Calculated properties

According to DFT-r2SCAN, Cu(O2)(SeO3) (P212121) has a field gradient Vzz (Cu) of -8.78 ×10²¹ V/m², a field gradient's asymmetry (Cu) of 0.69, a quadrupole coupling size (Cu) of 46.7 MHz, a highest NQR line (Cu) of 25.1 MHz, a field gradient Vzz (Se) of -33.9 ×10²¹ V/m² and a field gradient's asymmetry (Se) of 0.02.
According to DFT-r2SCAN, Gd2CoSi2 (C2/m) has an interband ε2 (0.5 eV) of 26, an interband ε2 (0.75 eV) of 27, an interband ε2 (1 eV) of 24, an interband ε2 (1.25 eV) of 21, an interband ε2 (1.5 eV) of 19 and an interband ε2 (2 eV) of 16.